Calculated properties

[r2SCAN+rVV10] Sc2Y2As3S (space group #65) (remark: doubtful: it includes the strain energy of another functional's geometry): excess enthalpy over a mechanical mixture of Cmmm Sc4As3S and Cmmm Y4As3S = 53.01 meV atom⁻¹
[HISS] Al2PtNb (space group #123), -1.5% [001] uniaxial strain: D(E) averaged from about 0.2 eV below to about 0.2 eV above EF = 0.354 states/eV per atom, Fermi velocity averaged over the Fermi surface = 5.564 10⁵ m/s
[HSE06] AlNb2C2 (space group Immm) (remark: without LO-TO splitting): top zone-centre optical mode = 645 1/cm
[PBEsol] Ag2MgTe2 (space group #164) (remark: doubtful): total (electronic + ionic) dielectric constant = 24.7
[PBEsol] ordered ZnS0.25Te0.75 (space group #160): formation enthalpy = -0.45 eV atom⁻¹
[HSE12s] 2H-Au, +1% [11-20] uniaxial strain: calculated band gap = 0.00 eV [measured: unstrained Au (phase not stated): band gap 0 eV (a metal, no gap)]
[HSE06] Ag3PdNi (space group P2/m), at 16 GPa: calculated band gap = 0.00 eV
[HSE06] GaAuV (space group #189), cell parameters taken from VIrGa: magnetic moment per atom = 0.85 μ_B/atom